Calculated properties

We ran r2SCAN on triclinic Pb7S4Se3 (space group P1) and found that its lattice constant a is 4.281 Å, its lattice constant b is 4.281 Å and its lattice constant c is 21.48 Å. Measurements on undoped SiSe2 (phase not stated) find a band gap of 2.4 eV. When a W dopant on a Si site in orthorhombic SiSe2 (1 in 16) is calculated with r2SCAN+D3(BJ), the computed widest gap near the Fermi level is 1.175 eV and the computed gap between filled and empty levels is 0.659 eV. In the lab, CaF2 (Fm-3m) shows a surface energy of 0.45 J/m² (298 K). We ran PBEsol on a (311) slab of cubic CaF2 (space group Fm-3m) (16.3 Å film) and found that its surface energy is 0.99 J/m². When an Al dopant on a Pt site in L12 PtNi3 (1 in 8) is calculated with MACE-MPA-0 (machine-learned potential), the substitution energy is -1.33 eV. When Te substituting for Se in PbSnSSe (space group P21/m) (1 in 8) is calculated with r2SCAN (remark: doubtful: the cells may differ in a second way, such as a distortion that only some of them made, so their differences needn't come from the stated change), the lattice constant a is 7.534 Å, the lattice constant b is 4.251 Å, the lattice constant c is 7.515 Å, the mean distance from the doped site to its 6 nearest neighbours is 3.182 Å and the change in volume per atom is 2.577 %. When Hf substituting for Bi in tetradymite-type Bi2Te2Se (space group R-3m) (1 in 14) is calculated with r2SCAN+D3(BJ) (remark: doubtful), the substitution energy is -1.71 eV. We ran HSE06 on a (101) film of MgZr2Au3 (about 12 Å thick ({301} on the underlying tetragonal axes)) and found that its computed band gap is 0.00 eV. When a Ge dopant on a B site in cubic LiBC4N4 (space group P-43m) (1 in 4) is calculated with AM05, the computed widest gap near the Fermi level is 5.746 eV and the computed gap between filled and empty levels is 0.000 eV. When monoclinic ordered Pt2AgSe0.5S2.5 (space group Cm) is calculated with HSE06, the computed band gap is 0.96 eV. We ran HSE06 on the (010) surface of KNa2P (space group Pmmn) (9.6 Å film) and found that its surface energy is 0.32 J/m². When a neutral N vacancy (next to 6 Ti) in Ti4NbCN4 (space group I4/mmm) (50-atom cell) is calculated with PBEsol, the density of states within about 0.4 eV of the Fermi level is 0.405 states/eV per atom. We ran PBEsol on a (100) slab of tetragonal MnAuAg (space group I4mm) (6.6 Å film) and found that its density of states within about 0.2 eV of the Fermi level is 0.510 states/eV per atom, its spin polarisation near the Fermi level is -38.24 % and its largest spin moment on one atom is 4.172 μB.